Formula; Symmetry; System; Method; Remark; Specific surface energy [J m⁻²]
(2 1 0)-oriented Mg6TiO8 surface; #225; -; DFT-r2SCAN; -; 1.71
(0 0 1)-oriented LiTi3O6 surface; #12; -; DFT-r2SCAN; -; 0.87
dolomite-type SrSn(BO3)2; R-3; (10-17) surface; DFT-r2SCAN; -; 0.96
(10-11)-oriented barium hypomanganate surface; #166; -; DFT-r2SCAN; -; 0.66
NaBa3Ti5Ta3O21; Cmc21; (101) surface; DFT-r2SCAN; -; 1.04
(1 1 3)-oriented Y2CoAl8 surface; #123; spin polarization neglected; DFT-r2SCAN; -; 1.47
(0 1 0)-oriented SrLaFeRuO6 surface; #7; -; DFT-r2SCAN; -; 1.42
(1 1 2)-oriented tricalcium disilicate surface; #46; -; DFT-r2SCAN; -; 1.17
(1 1 0)-oriented BaZn2O3 surface; #71; -; r²SCAN+rVV10; -; 1.13
(1 1 0)-oriented Ag2InBSe4 surface; #82; -; DFT-r2SCAN; -; 0.30
BaZn3Al2; Cmcm; (100) surface; r²SCAN+rVV10; -; 0.96
CsNdHgTe3; Cmcm; (010) surface; r²SCAN+rVV10; -; 0.28
(0001)-oriented Fe5Co2 surface; #166; -; DFT-r2SCAN; -; 2.84
(3 1 0)-oriented Ag2CdGeS4 surface; #33; -; DFT-r2SCAN; perhaps lowered by a distortion; 0.33
(1 1 0)-oriented Zr2As3Se surface; #99; -; DFT-PBEsol; -; 0.92
Sn3Se3S; P21/m; (201) surface; r²SCAN+rVV10; -; 0.26